{"formula": "short-circuited W(110)/wurtzite Al₀.₆₇Sc₀.₃₃N(0001)/W(110) capacitor", "case": "8 cation planes thick, ordered alloy with zigzag chains of the rarer cation, bcc W strained to fit the film, abrupt single-domain model, with 2/3 N added for each outermost cation at its top interface, polarized toward the top interface, planes counted from the interface that the polarization points away from", "xc": "r²SCAN+rVV10", "remark": "not checked against measurements", "average Bader charge of the cations in cation plane 7 [e]": 2.23, "average Bader charge of the cations in cation plane 8 [e]": 2.21}
{"formula": "bilayer of MoSSe (S-Mo-Se from the bottom) on MoSSe (Se-Mo-S from the bottom) sliding from AbA BcB to AbA CaC stacking", "case": "2 GPa out-of-plane compression, bottom-to-top site notation, anions capitalized", "xc": "LDA", "remark": "not checked against measurements", "monolayer C11^2D [N/m]": 135.2, "monolayer C12^2D [N/m]": 29.4}